DFT results

We ran DFT-HSE06 on the O_i defect in HfO2 [Pca21] (charge -1, spin 1/2, about C1 symmetry, nucleus: Hf with 7 O at 2.05 to 2.21 Å, 2.07 Å from the atom with the most spin) (remark: this charge is never the stable one; the electron may be partly the host's own) and found that its site spin magnetisation (Voronoi-cell integration) is -0.009 electrons, its PAW-sphere p spin population of the atom is -0.001 electrons and its d contribution to the site's PAW-sphere spin magnetisation is -0.009 electrons.

When the F_C defect in 4H-SiC [P63mc] (4H polytype, charge 0, spin 1/2, on the quasi-cubic site of C, about Cs symmetry, nucleus: Si with 4 C at 1.89 to 1.90 Å, 2.65 Å from the atom with the most spin, mean of 2 alike) is calculated with r2SCAN on HSE06 geometries, the site spin magnetisation (Voronoi-cell integration) is 0.064 electrons.

When Ge on Si's site next to interstitial Si in diamond cubic Si [Fd-3m] (charge -1, spin 1/2, about Cs symmetry, nucleus: Si with 4 Si at 2.35 to 2.47 Å and 1 Ge at 2.53 Å, 2.53 Å from the atom with the most spin, mean of 2 alike) is calculated with DFT-HSE06 (remark: probably depends on the cell's size; sensitive to the k-mesh), the site spin magnetisation (Voronoi-cell integration) is 0.019 electrons, the site-projected net spin of s character (PAW sphere) is -0.002 electrons, the PAW-sphere p spin population of the atom is -0.007 electrons and the d contribution to the site's PAW-sphere spin magnetisation is 0.008 electrons.

When the C_O-P_Si associate in low quartz (SiO2) (charge 0, spin 1/2, about C1 symmetry, nucleus: P with 3 O at 1.57 to 1.58 Å and 1 C at 1.64 Å, part of the defect, 1.64 Å from the atom with the most spin) is calculated with PBEsol on HSE06 geometries, the site spin magnetisation (Voronoi-cell integration) is 0.060 electrons.